First-principles data

an isolated pair of neutral K and Bi atoms, lowest electronic state found, the interaction energy over the bare nuclei's repulsion by scalar-relativistic r2SCAN (remark: not checked against measurements; lacks spin-orbit coupling, which matters here) => screening function at an interatomic distance of 3 Å -0.000120
single gas-phase pair of neutral Be and Ti atoms, lowest electronic state found, the interaction energy over the bare nuclei's repulsion by scalar-relativistic r2SCAN (remark: not checked against measurements; r2SCAN's free Ti atom has a configuration that isn't the lowest in CCSD(T)) => screening function at an interatomic distance of 1.2 Å 0.00776, screening function at an interatomic distance of 1.3 Å 0.00591, screening function at an interatomic distance of 1.4 Å 0.00461, screening function at an interatomic distance of 1.5 Å 0.00359, screening function at an interatomic distance of 1.6 Å 0.00233, screening function at an interatomic distance of 1.8 Å 0.000524
single gas-phase pair of neutral Zr and Pb atoms, lowest electronic state found, the interaction energy over the bare nuclei's repulsion by scalar-relativistic r2SCAN (remark: not checked against measurements) => screening function at an interatomic distance of 0.35 Å 0.0815, screening function at an interatomic distance of 0.4 Å 0.0642, screening function at an interatomic distance of 0.45 Å 0.0506, screening function at an interatomic distance of 0.5 Å 0.0402, screening function at an interatomic distance of 0.6 Å 0.0266, screening function at an interatomic distance of 0.7 Å 0.0183
single gas-phase pair of neutral Kr and Sr atoms, lowest electronic state found, the interaction energy over the bare nuclei's repulsion by scalar-relativistic r2SCAN (remark: not checked against measurements) => screening function at an interatomic distance of 2.2 Å 0.000400, screening function at an interatomic distance of 2.4 Å 0.000228, screening function at an interatomic distance of 2.6 Å 0.000134, screening function at an interatomic distance of 2.8 Å 8.33e-05, screening function at an interatomic distance of 3 Å 5.52e-05, screening function at an interatomic distance of 3.25 Å 3.59e-05
an isolated pair of neutral Ta and Pt atoms, lowest electronic state found, the interaction energy over the bare nuclei's repulsion by scalar-relativistic r2SCAN (remark: not checked against measurements) => screening function at an interatomic distance of 0.45 Å 0.0412, screening function at an interatomic distance of 0.5 Å 0.0322, screening function at an interatomic distance of 0.6 Å 0.0195, screening function at an interatomic distance of 0.7 Å 0.0124, screening function at an interatomic distance of 0.8 Å 0.00807, screening function at an interatomic distance of 0.9 Å 0.00530
an isolated pair of neutral Ge and Sb atoms, lowest electronic state found, the interaction energy over the bare nuclei's repulsion by scalar-relativistic r2SCAN (remark: not checked against measurements) => screening function at an interatomic distance of 0.3 Å 0.126, screening function at an interatomic distance of 0.35 Å 0.0988, screening function at an interatomic distance of 0.4 Å 0.0798, screening function at an interatomic distance of 0.45 Å 0.0634, screening function at an interatomic distance of 0.5 Å 0.0504, screening function at an interatomic distance of 0.6 Å 0.0336
single gas-phase pair of neutral As and Sr atoms, lowest electronic state found, the interaction energy over the bare nuclei's repulsion by scalar-relativistic r2SCAN (remark: not checked against measurements) => screening function at an interatomic distance of 2.2 Å -1.47e-05, screening function at an interatomic distance of 2.4 Å -0.000122
an isolated pair of neutral P and Y atoms, lowest electronic state found, the interaction energy over the bare nuclei's repulsion by scalar-relativistic r2SCAN (remark: not checked against measurements) => screening function at an interatomic distance of 0.2 Å 0.256, screening function at an interatomic distance of 0.25 Å 0.196, screening function at an interatomic distance of 0.3 Å 0.154, screening function at an interatomic distance of 0.35 Å 0.124, screening function at an interatomic distance of 0.4 Å 0.102, screening function at an interatomic distance of 0.45 Å 0.0843
single gas-phase pair of neutral Zn and Sb atoms, lowest electronic state found, the interaction energy over the bare nuclei's repulsion by scalar-relativistic r2SCAN (remark: not checked against measurements) => screening function at an interatomic distance of 0.7 Å 0.0228, screening function at an interatomic distance of 0.8 Å 0.0160, screening function at an interatomic distance of 0.9 Å 0.0112, screening function at an interatomic distance of 1 Å 0.00762, screening function at an interatomic distance of 1.1 Å 0.00522, screening function at an interatomic distance of 1.2 Å 0.00361
single gas-phase pair of neutral Y and Os atoms, lowest electronic state found, the interaction energy over the bare nuclei's repulsion by scalar-relativistic r2SCAN (remark: not checked against measurements) => screening function at an interatomic distance of 0.35 Å 0.0820, screening function at an interatomic distance of 0.4 Å 0.0644, screening function at an interatomic distance of 0.45 Å 0.0509, screening function at an interatomic distance of 0.5 Å 0.0400, screening function at an interatomic distance of 0.6 Å 0.0254, screening function at an interatomic distance of 0.7 Å 0.0170
single gas-phase pair of neutral Si and Sc atoms, lowest electronic state found, the interaction energy over the bare nuclei's repulsion by scalar-relativistic r2SCAN (remark: not checked against measurements) => screening function at an interatomic distance of 0.45 Å 0.0966, screening function at an interatomic distance of 0.5 Å 0.0798, screening function at an interatomic distance of 0.6 Å 0.0572, screening function at an interatomic distance of 0.7 Å 0.0435, screening function at an interatomic distance of 0.8 Å 0.0336, screening function at an interatomic distance of 0.9 Å 0.0249
single gas-phase pair of neutral Mg and Mo atoms, lowest electronic state found, the interaction energy over the bare nuclei's repulsion by scalar-relativistic r2SCAN (remark: not checked against measurements) => screening function at an interatomic distance of 0.2 Å 0.259, screening function at an interatomic distance of 0.25 Å 0.200, screening function at an interatomic distance of 0.3 Å 0.156, screening function at an interatomic distance of 0.35 Å 0.125, screening function at an interatomic distance of 0.4 Å 0.103, screening function at an interatomic distance of 0.45 Å 0.0850
an isolated pair of neutral Be and K atoms, lowest electronic state found, the interaction energy over the bare nuclei's repulsion by scalar-relativistic r2SCAN (remark: not checked against measurements) => screening function at an interatomic distance of 2.2 Å 0.00215, screening function at an interatomic distance of 2.4 Å 0.00121, screening function at an interatomic distance of 2.6 Å 0.000432, screening function at an interatomic distance of 2.8 Å -0.000320, screening function at an interatomic distance of 3 Å -0.000796
single gas-phase pair of neutral Ne and Te atoms, lowest electronic state found, the interaction energy over the bare nuclei's repulsion by scalar-relativistic r2SCAN (remark: not checked against measurements) => screening function at an interatomic distance of 1.1 Å 0.00816, screening function at an interatomic distance of 1.2 Å 0.00562, screening function at an interatomic distance of 1.3 Å 0.00391, screening function at an interatomic distance of 1.4 Å 0.00276, screening function at an interatomic distance of 1.5 Å 0.00198, screening function at an interatomic distance of 1.6 Å 0.00146
single gas-phase pair of neutral Rb and Ba atoms, lowest electronic state found, the interaction energy over the bare nuclei's repulsion by scalar-relativistic r2SCAN (remark: not checked against measurements) => screening function at an interatomic distance of 1.4 Å 0.00321, screening function at an interatomic distance of 1.5 Å 0.00249, screening function at an interatomic distance of 1.6 Å 0.00194, screening function at an interatomic distance of 1.8 Å 0.00117, screening function at an interatomic distance of 2 Å 0.000718, screening function at an interatomic distance of 2.2 Å 0.000438
single gas-phase pair of neutral Al and Zr atoms, lowest electronic state found, the interaction energy over the bare nuclei's repulsion by scalar-relativistic r2SCAN (remark: not checked against measurements; r2SCAN's free Zr atom has a configuration that isn't the lowest in CCSD(T)) => screening function at an interatomic distance of 1.5 Å 0.00267, screening function at an interatomic distance of 1.6 Å 0.00186, screening function at an interatomic distance of 1.8 Å 0.000788, screening function at an interatomic distance of 2 Å 0.000176, screening function at an interatomic distance of 2.2 Å -0.000307, screening function at an interatomic distance of 2.4 Å -0.000588
single gas-phase pair of neutral Ar and Tl atoms, lowest electronic state found, the interaction energy over the bare nuclei's repulsion by scalar-relativistic r2SCAN (remark: not checked against measurements; lacks spin-orbit coupling, which matters here) => screening function at an interatomic distance of 2.8 Å 2.75e-05, screening function at an interatomic distance of 3 Å 9.29e-06, screening function at an interatomic distance of 3.25 Å -9.04e-07
single gas-phase pair of neutral Si and Zn atoms, lowest electronic state found, the interaction energy over the bare nuclei's repulsion by scalar-relativistic r2SCAN (remark: not checked against measurements) => screening function at an interatomic distance of 0.2 Å 0.265, screening function at an interatomic distance of 0.25 Å 0.208, screening function at an interatomic distance of 0.3 Å 0.163, screening function at an interatomic distance of 0.35 Å 0.129, screening function at an interatomic distance of 0.4 Å 0.102, screening function at an interatomic distance of 0.45 Å 0.0824
single gas-phase pair of neutral Ne and Ca atoms, lowest electronic state found, the interaction energy over the bare nuclei's repulsion by scalar-relativistic r2SCAN (remark: not checked against measurements) => screening function at an interatomic distance of 0.125 Å 0.438, screening function at an interatomic distance of 0.15 Å 0.385, screening function at an interatomic distance of 0.2 Å 0.298, screening function at an interatomic distance of 0.25 Å 0.233, screening function at an interatomic distance of 0.3 Å 0.187, screening function at an interatomic distance of 0.35 Å 0.155